According to r²SCAN, the Sr3UO6 (011) surface in No. 14 (remark: perhaps lowered by a distortion) has a surface formation energy of 0.99 J m⁻².
According to r2SCAN+U, CdMn3Sb4O14 in No. 152 has a mass density of 6.17 g/cm³ and an E_compound − E_competing phases of 32 meV/atom.
According to r²SCAN, TiW18O38 in P3 has a mass density of 10.59 g/cm³, an E_compound − E_competing phases of 16 meV/atom and a cohesive energy per atom of 6.64 eV/atom.
According to r²SCAN, the La16Al15SbO48 (11-20) surface in No. 146 has a surface formation energy of 1.32 J m⁻².
At the r²SCAN level, YTiN2 in No. 166 shows a mass density of 5.83 g/cm³, an E_compound − E_competing phases of 120 meV/atom, a cohesive energy per atom of 6.43 eV/atom and a D(EF) of 0.33 per eV per atom.
According to r²SCAN, ordered AuCd0.75Zn0.25 in No. 123 has a modulus of elasticity in shear of 19 GPa and a Young's modulus E of 55 GPa.
According to HSE06, Rb2ZnAlAs2Br in I-4m2 has a calculated minimum direct energy gap of 1.34 eV.
At the r2SCAN+rVV10 level, the (10-1) surface of Ta3SeS8 in P21/m shows a surface formation energy of 0.23 J m⁻².
At the HSE06 level, YZr5O12 in No. 1 shows a bandgap calculated with spin–orbit coupling (SOC) of 2.26 eV.
According to r2SCAN+rVV10, Te2Se in No. 5 (temperature: 300) has a phonon thermal conductivity along the c axis at 300 K from r2SCAN Boltzmann transport calculations of 2.86 W/(m K).
At the HSE06 level, Tl4Zr3Te8 in No. 213 shows a calculated minimum direct energy gap of 1.28 eV and a bandgap calculated with spin–orbit coupling (SOC) of 1.10 eV.
At the r²SCAN level, ZnAl4ON4 in No. 160 shows a mass density of 3.83 g/cm³, an E_compound − E_competing phases of 23 meV/atom and a cohesive energy per atom of 5.42 eV/atom.
At the HSE06 level, KBa11Ru3OsH24O3F in No. 6 shows a calculated minimum direct energy gap of 3.14 eV.
According to r2SCAN+rVV10, B1 YSb has a mass density of 5.92 g/cm³, a cohesive energy per atom of 4.97 eV/atom and a D(EF) of 0.111 per eV per atom. Measurements on it find a density of 5.97 g/cm³ (298 K) and a cohesive energy of 911 kJ/mol (heats of formation).
At the r²SCAN level, ordered Ge0.5Si0.5 in No. 164 shows a modulus of elasticity in shear of 62 GPa and a Young's modulus E of 150 GPa.
According to r2SCAN+rVV10, the PbTb5Te5 (001) surface in No. 12 has a work function φ of 4.10 eV.